First-principles data

CoTi2YH6 (space group Amm2, No. 38) | DFT-PBE (remark: doubtful: it includes the strain energy of another functional's geometry) | formation energy -0.27 eV atom⁻¹
GaInPSb (space group Pmm2, No. 25) | PET-OMAD-S (machine-learned potential) | formation energy -0.13 eV atom⁻¹
RePC (space group Pmm2, No. 25) | MACE-MPA-0 (machine-learned potential) | formation energy 0.47 eV atom⁻¹
Zr2YNaO6 (space group Fm-3m, No. 225) | optB88-vdW (remark: doubtful: it includes the strain energy of another functional's geometry) | formation energy -3.27 eV atom⁻¹